Calculated properties

Compound	Case	Method	Remark	Transition-state energy referenced to the reactants at infinite separation [eV]	Ea from the adsorbed state [eV]
amorphous SiO2 surface bearing 4.1 OH groups per nm²	reaction O-[C5H13O2Si]* + MoCl5 → O-MoCl4* + [C5H13O2Si]Cl at a full inhibitor layer of trimethoxy(propyl)silane (bound by Si(nPr)(OMe)3 + H* → SiC5H13O2* + CH4O; 2.8 per nm²), 1.45 nm² cell	r2SCAN+rVV10	not checked against measurements; an unconfirmed saddle; one patch of a glass that a learned potential made; the slab has a lower form	1.76	2.30